DFT results

crystal, space group, theory, remark, mean atomic volume [A^3/atom]
Sr3CaO12, C2, MACE-MPA-0 (machine-learned potential), -, 14
intermetallic Ta6FeGa2, "P-62m, no. 189", r2SCAN, -, 16
OSe4Te, "C2, no. 5", rev-vdW-DF2, doubtful, 26
CoNi3Al3, Imm2, r2SCAN, -, 12
RuOs3P2O10, C2/m, PBEsol, -, 12
V3Ni2, I4/mmm, r2SCAN, -, 12
SrCu3O4 (strontium copper oxide), "Cmmm, no. 65", MACE-MPA-0 (machine-learned potential), -, 14
HfZrMo, I4mm, PBEsol, -, 19
ordered Cs0.8K0.2Au, "P4/mmm, no. 123", PET-MAD-S 1.6+D3(BJ) (machine-learned potential), -, 35
Zr5S4 (zirconium sulfide), "I4/m, no. 87", MACE-MPA-0 (machine-learned potential), -, 20
NbS3-I, P-1, r2SCAN+D3(BJ), -, 19
intermetallic V2MnNi3Ga2, "Pn-3m, no. 224", r2SCAN, -, 12